Calculations on aqueous-phase scission of the indium–nitrogen bond in In(OH)F(H2O)-NHIn(OH)2(H2O) (a molecular model for InN) by the HF2⁻ ion (3 additional explicit water molecules, 1 M etchant, pathway in which the metal first binds the incoming group) with PBE0-D3(BJ)/SMD//B3LYP-D4 (remark: this method missed its lab check; includes the metal's uptake of water; the metal may hold too few waters; forms with a further bridge, which can be much lower, were left out) yield a ΔG(TS1) vs. separated reactants (In-F forms, In-O breaks, 25 °C) of -4.4 kJ mol⁻¹.
Calculations on the aqueous cleavage of the Si-O bond of SiF3-OSiH3 (a cluster model of SiO2) by HF2⁻ (1 further explicit water, etchant at 1 mol/L, associative path) with LC-ωPBE-D3(BJ)/SMD//B3LYP-D4 (remark: this method missed its lab check; no saddle was found, so a constrained structure stands in for it; with so few waters the separated reactants lie too high, so the etchant seems too reactive) yield a ΔG_TS1 referenced to the separate reactants (Si–F bond making and H transfer, T = 25 °C) of 31.9 kJ mol⁻¹.
Calculations on the breaking of the Si-N bond in a cluster model of SiBN, SiF3-NHBH2, on reaction with F⁻ in the aqueous phase (3 added explicit waters, c(etchant) = 1 mol/L, along the associative path) with ωB97M-V/C-PCM//B3LYP-D4 (remark: this method missed its lab check; no saddle was found, so a constrained structure stands in for it) yield a ΔG of TS1 for Si-F bond formation at 25 °C with respect to the separate reactants of 26.5 kJ mol⁻¹.
With ωB97M-V/SMD//B3LYP-D4, we obtain for the aqueous oxidation of the Si-H bond of Si(SiH3)2(OH)-H (a cluster model of silicon) by peracetic acid with HF (3 extra explicit H2O, preassociated etchant at 1 mol/L, multistep oxidation) (remark: this method missed its lab check; in ωB97M-V/SMD it lies below a neighboring minimum, so is no barrier from that side) a ΔG_TS1 referenced to the separate reactants (Si–O bond making and H transfer, T = 25 °C) of 57.0 kJ mol⁻¹.
With LC-ωPBE-D3(BJ)/SMD//B3LYP-D4, we obtain for the aqueous cleavage of the Si-O bond of SiH2(GeH3)-OH (a cluster model of SiGe) by acid hydrolysis with H3O⁺ (3 further explicit waters, etchant at 1 mol/L, associative path) (remark: this method missed its lab check; in ωB97M-V/SMD it lies below a neighboring minimum, so is no barrier from that side; probably too high, as the hydronium must stay beside the bond) a ΔG_TS1 referenced to the separate reactants (Si–O bond making and H transfer, T = 25 °C) of 44.1 kJ mol⁻¹ and a Gibbs free energy of TS2 (Si–O bond cleavage with H transfer) relative to the separated reactants at 25 °C of 46.4 kJ mol⁻¹.
Calculations on the aqueous cleavage of the Si-Si bond of SiF3-SiH2PH2 (a cluster model of phosphorus-doped silicon) by OH⁻ (3 added explicit waters, c(etchant) = 1 mol/L, along the associative path) with ωB97M-V/SMD//B3LYP-D4 (remark: this method missed its lab check; no saddle was found, so a constrained structure stands in for it) yield a ΔG_TS1 referenced to the separate reactants (Si–O bond making and H transfer, T = 25 °C) of 39.3 kJ mol⁻¹.
Calculations on the aqueous cleavage of the Y-O bond of Y(OH)2(H2O)-OSi(OH)3 (a cluster model of a silicate of Y) by H2O2 (keeping its O-O bond) (3 further explicit waters, etchant at 1 mol/L, a path on which the metal first binds the new group) with PBE0-D3(BJ)/SMD//B3LYP-D4 (remark: this method missed its lab check; includes the metal's uptake of water; the metal may hold too few waters; forms with a further bridge, which can be much lower, were left out) yield a ΔG_TS1 referenced to the separate reactants (Y–O bond making and H transfer, T = 25 °C) of -17.4 kJ mol⁻¹, a ΔG(separated reactants → intermediate) at 25 °C, with the bond still intact and a new ligand other than water on the metal of -52.2 kJ mol⁻¹ and a Gibbs free energy of TS2 (Y–O bond cleavage) relative to the separated reactants at 25 °C of -17.2 kJ mol⁻¹.
With PBE0-D3(BJ)/SMD//B3LYP-D4, we obtain for aqueous-phase scission of the silicon–oxygen bond in Si(OSiH3)F2-OSiH3 (a molecular model for SiO2) by the OH⁻ ion (microsolvated with 1 extra H2O, 1 mol·L⁻¹ etchant, associative (via adduct)) (remark: this method missed its lab check; in ωB97M-V/SMD it lies below a neighboring minimum, so is no barrier from that side; with so few waters the separated reactants lie too high, so the etchant seems too reactive) a ΔG_TS1 referenced to the separate reactants (Si–O bond making and H transfer, T = 25 °C) of 26.6 kJ mol⁻¹.
Calculations on the wet-etch step in which the Ge-O bond of the SiGe oxide model Ge(OH)3-OSiH3 is acid-hydrolyzed with aqueous H3O⁺ (microsolvated with 1 extra H2O, 1 mol·L⁻¹ etchant, associative (via adduct)) with LC-ωPBE-D3(BJ)/SMD//B3LYP-D4 (remark: this method missed its lab check; in ωB97M-V/SMD it lies below a neighboring minimum, so is no barrier from that side; with so few waters the separated reactants lie too high, so the etchant seems too reactive) yield a ΔG_TS1 referenced to the separate reactants (Ge–O bond making and H transfer, T = 25 °C) of 55.3 kJ mol⁻¹ and a G_rel of the 2nd TS (H transfer, 25 °C, reference: reactants at infinite separation) of 52.6 kJ mol⁻¹.
Calculations on the oxidation of the Si–Ge bond in the SiGe cluster model SiH2(OH)-GeH3 by H2SO5 in aqueous solution (3 extra explicit H2O, preassociated etchant at 1 mol/L, multistep oxidation) with PBE0-D3(BJ)/SMD//B3LYP-D4 (remark: this method missed its lab check; no saddle was found, so a constrained structure stands in for it) yield a relative Gibbs free energy of TS1 (Si-O bond forming and 2 H transfers, 25 °C, separated reactants set to zero) of 62.2 kJ mol⁻¹.
Calculations on aqueous-phase scission of the silicon–germanium bond in SiF3-Ge(SiH3)3 (a molecular model for SiGe) by the HF2⁻ ion (3 added explicit waters, c(etchant) = 1 mol/L, along the associative path) with r2SCAN-D4/SMD//B3LYP-D4 (remark: this method missed its lab check; the vibrations don't confirm a saddle) yield a ΔG of TS1 for Si-F bond formation at 25 °C with respect to the separate reactants of 20.3 kJ mol⁻¹.
With LC-ωPBE-D3(BJ)/SMD//B3LYP-D4, we obtain for aqueous OH⁻ attack on the Si-H bond of Si(SiH3)F2-H, a cluster model of silicon, in the presence of N(CH3)4⁺ (associative route in 1 M pre-associated etchant with 3 extra explicit solvent waters) (remark: this method missed its lab check; no saddle was found, so a constrained structure stands in for it) a ΔG_TS1 referenced to the separate reactants (Si–O bond making and H transfer, T = 25 °C) of 31.5 kJ mol⁻¹.